monoclinic As4BGaY2 (Pm); PET-MAD-S 1.6 (machine-learned potential) (remark: without LO-TO splitting); highest phonon wavenumber at q = 0 (without LO–TO splitting) 617 cm⁻¹
trigonal AlAs3Ga2 (P3m1); PET-OMAD-S (machine-learned potential); lowest zone-center optical phonon frequency (negative if imaginary) 52.66 cm⁻¹
trigonal Cr2SeTe (P-3m1); DFT-PBE; a-axis lattice constant 3.943 Å; lattice constant c 12.54 Å; density 6.109 g/cm^3; mean distance to the closest neighbouring atom 2.754 Å
hexagonal B4CeCo6Y (P6/mmm); PET-OMat-S (machine-learned potential); K_0 200 GPa
rhombohedral AlGa2InO6 (R3), -4.5% equibiaxial strain in (0001); DFT (LDA); orientationally averaged effective hole mass (harmonic average) 1.656 m₀
orthorhombic O5TiW (Pmma); PET-OMat-S (machine-learned potential) (remark: doubtful: it relaxed to a cell whose proportions differ from the given one's by over 8%); average volume per atom 12 Å³ per atom
L12 Co3Pd, using the PdCu3 cell parameters; DFT-PBEsol; mean density of states in a window of roughly ±0.2 eV centred on E_F 1.191 states/eV per atom; ⟨v_F⟩ 3.072 10⁵ m/s; spin polarization ratio near the Fermi energy -74.67 %; highest spin moment of any atom 1.797 μB
Cr2MnSb3 (P-3m1), +1% biaxial strain in the (0001) plane; SevenNet-l3i5 (machine-learned potential); average volume per atom 21 Å³ per atom
3R-MoSSe, -1% equibiaxial strain in (0001); optB88-vdW; ΔE vs. the undeformed cell 2.891 meV atom⁻¹; half-trace of the in-plane stress tensor (compression negative) -2.366 GPa
tetragonal C6Si5V (P-4m2), under an applied pressure of 2.5 GPa; DFT-PBEsol; average volume per atom 10 Å³ per atom
Cs2PbGeI6 (P4/mmm); DFT (LDA); calculated min. direct gap 0.824 eV
cubic CaGeMg (F-43m); DFT-PBEsol; average volume per atom 25 Å³ per atom
monoclinic MoO6W (C2/m); MACE-MPA-0 (machine-learned potential) (remark: doubtful); average volume per atom 14 Å³ per atom
trigonal Ca3I8Sn (P3m1), +1% (0001) biaxial strain, out-of-plane dimension fixed; rev-vdW-DF2; mean distance to the closest neighbouring atom 3.160 Å; shortest center-to-vertex distance in the I coordination polyhedron 3.143 Å; maximum first-shell I–neighbour separation r_max 3.208 Å
orthorhombic GeSe8SiZr2 (Pmmm); DFT-PBEsol; mean density of states in a window of roughly ±0.4 eV centred on E_F 0.384 states/eV per atom
orthorhombic AlCdInO4 (Imma), +1.2% equibiaxial strain in (001); DFT-PBE; maximum first-shell O–neighbour separation r_max 2.237 Å; perpendicular strain ε_⊥ along the (001) normal -1.423 %